Simulation summary

LDA on r2SCAN+rVV10 geometries run on Ge replacing Al at the 180° (10-10) DW in wurtzite-phase AlN, inversion boundary IDB* with zigzag structure, defect with q = +1, periodic wall area 185 Å² per defect (remark: not checked against measurements; uncorrected for its images' field, which can attract the wall) finished: binding energy to the wall (positive if they attract) = 0.017 eV, size of its energy difference between the two domains = 0.000 eV
r2SCAN on r2SCAN+rVV10 geometries run on Al-site Mg paired with Al-site Hf at the (10-10) 180° domain boundary in AlN (wurtzite), m-plane IDB*, defect in the 0 charge state at (0.333, 0.667, 0) + (-0.667, -0.333, 0), nonpolar parent setting, areal density 1/(93 Å²) (remark: not checked against measurements) finished: binding energy to the wall (positive if they attract) = 0.060 eV, size of its energy difference between the two domains = 0.000 eV
r2SCAN on r2SCAN+rVV10 geometries run on Sc-doped 180° (010) domain wall (Sc on the Hf site) in the polar orthorhombic Pca2_1 phase of Hf0.5Zr0.5O2, for a defect in the -1 charge state at (0, 0, 0) of the nonpolar parent cell, one per 53 Å² of Pbca-like wall, tetragonal distortion inverted, polar layers in registry, cation layers alternating along c (remark: not checked against measurements; uncorrected for its images' field, which can attract the wall) finished: binding energy to the wall (positive if they attract) = 0.020 eV, size of its energy difference between the two domains = 0.000 eV
r2SCAN on r2SCAN+rVV10 geometries run on O vacancy at the 180° domain wall on (10-10) in wurtzite ZnO, inversion boundary IDB* with zigzag structure, defect with q = +2, periodic wall area 101 Å² per defect (remark: not checked against measurements; uncorrected for its images' field, which can attract the wall) finished: binding energy to the wall (positive if they attract) = 0.262 eV, size of its energy difference between the two domains = 0.000 eV
LDA on r2SCAN+rVV10 geometries run on Sn replacing Al at the 180° (10-10) DW in wurtzite-phase AlN, inversion boundary IDB* with zigzag structure, defect with q = +1, periodic wall area 93 Å² per defect (remark: not checked against measurements; uncorrected for its images' field, which can attract the wall) finished: binding energy to the wall (positive if they attract) = 0.014 eV, size of its energy difference between the two domains = 0.000 eV
r2SCAN+rVV10 run on interstitial O at the 180° domain wall on (010) in polar orthorhombic (Pca21) Hf0.5Zr0.5O2, for a defect in the -2 charge state at (0.5, 0, 1) of the nonpolar parent cell, one per 53 Å² of Pbca-like wall, tetragonal distortion inverted, polar layers in registry, cation layers alternating along c (remark: not checked against measurements; the defect partly reverses its neighbours; the defect changes its form as the wall passes; a layer can be half reversed, so the wall's places are only nominal; the extra O can hold its layer partly reversed; uncorrected for its images' field, which can attract the wall) finished: binding energy to the wall (positive if they attract) = 0.022 eV
HSE06 on r2SCAN+rVV10 geometries run on O replacing N at the 180° (10-10) DW in wurtzite-phase AlN, inversion boundary IDB* with zigzag structure, defect with q = +1, periodic wall area 93 Å² per defect (remark: not checked against measurements; uncorrected for its images' field, which can attract the wall) finished: binding energy to the wall (positive if they attract) = 0.139 eV, size of its energy difference between the two domains = 0.000 eV
PBEsol on r2SCAN+rVV10 geometries run on wurtzite AlN with Sc on an Al site paired with a vacant N site at the 180° domain wall on (10-10), m-plane IDB*, defect in the +1 charge state at (0.333, 0.667, 0) + (-0.333, 0.333, 0), nonpolar parent setting, areal density 1/(93 Å²) (remark: not checked against measurements; uncorrected for its images' field, which can attract the wall) finished: binding energy to the wall (positive if they attract) = 0.300 eV, size of its energy difference between the two domains = 0.000 eV
r2SCAN+rVV10 run on substitutional N atom occupying the O site at the (11-20) wall between 180° domains in R3c LiNbO3, Y domain wall, defect in charge state -1 at fractional (0.625, 0.875, 0.25) of the non-polar rhombohedral parent cell, 82 Å² of wall area per defect (remark: not checked against measurements; the two domains differ here, though by symmetry they shouldn't; uncorrected for its images' field, which can attract the wall) finished: binding energy to the wall (positive if they attract) = -0.005 eV, size of its energy difference between the two domains = 0.033 eV
PBEsol on r2SCAN+rVV10 geometries run on Si replacing Al at the 180° (10-10) DW in wurtzite-phase AlN, zigzag wall with the IDB* structure, biaxial strain ⊥ c = -2%, q = +1, wall area 92 Å²/defect (remark: not checked against measurements; uncorrected for its images' field, which can attract the wall) finished: binding energy to the wall (positive if they attract) = 0.108 eV, size of its energy difference between the two domains = 0.000 eV
HSE06 on r2SCAN+rVV10 geometries run on a vacancy of O at the head-to-tail 90° domain wall on (101) in tetragonal PbTiO3, charge +2, defect at (0.5, 0.5, 0) of the non-polar parent's cell, one defect per 89 Å² of wall (remark: not checked against measurements; the periodic cell distorts the wall's potential step; uncorrected for its images' field, which can attract the wall) finished: binding energy to the wall (positive if they attract) = 0.182 eV, size of its energy difference between the two domains = 0.311 eV
HSE06 on r2SCAN+rVV10 geometries run on Yb in place of Al at the 180° domain wall on (11-20) in wurtzite AlN, the armchair inversion boundary, charge 0, one defect per 107 Å² of wall (remark: not checked against measurements) finished: binding energy to the wall (positive if they attract) = 0.027 eV, size of its energy difference between the two domains = 0.000 eV